[r2SCAN meta-GGA] Zn2CuZr in F-43m, No. 216, on the lattice of ZrAuZn2: average distance from each atom to its closest neighbor = 2.801 angstrom, ⟨d⟩ from the Cu site to its 8 NNs = 2.801 angstrom
[DFT (PBEsol)] Rb2SeCl4Br2 in I4/mmm, No. 139: volume per atom = 29 A^3/atom
[SevenNet-l3i5 (machine-learned potential)] Cd3Mg2STe4 in R3m: lowest optical phonon frequency at Γ (imaginary shown as negative) = 22.04 cm-1
[DFT (PBEsol)] Be2LiNaSb2 in P-3m1, No. 164: lowest optical phonon frequency at Γ (imaginary shown as negative) = 50.42 cm-1
[RS-DDH] SnCdPb3S5 in R3m, No. 160, +1% uniaxial strain along [0001], other dimensions held: calculated smallest direct gap = 0.699 eV
[HSE06 hybrid DFT] Ag3HfS4 in P-43m, No. 215: DOS within ~0.2 eV of EF = 0.605 states/eV per atom, Voigt–Reuss–Hill shear modulus = 9.82 GPa, polycrystalline Young's modulus (Hill) = 25.73 GPa, elastic stiffness coefficient c11 = 48.43 GPa, elastic stiffness coefficient c12 = 9.58 GPa, elastic stiffness coefficient c44 = 5.99 GPa
[HSE06 hybrid DFT] normal spinel SnMg2O4: volume per atom = 11 A^3/atom
[GLLB-SC] Zn4STe3 in P3m1, No. 156: calculated band gap = 1.0 eV
[r2SCAN meta-GGA] Zr2CO in R-3m, No. 166, at 2 GPa: resistivity–mean free path product in the basal plane = 9.430 10⁻¹⁶ Ω m², out-of-plane (c-axis) ρλ product = 29.97 10⁻¹⁶ Ω m²
[HSE06 hybrid DFT] Cr2W2V7Ta in I4mm, No. 107: formation energy from the elements = 0.1 eV/atom
[non-SCC DFTB (tight binding)] SiO2 in P6322, No. 182, +3.38% shear strain between [11-20] and [1-100]: strain energy per atom = 2.031 meV per atom, stress in shear = 1.368 GPa
[HSE06 hybrid DFT] Ti3S in R-3c (remark: without LO-TO splitting): highest Γ-point phonon frequency = 509 cm-1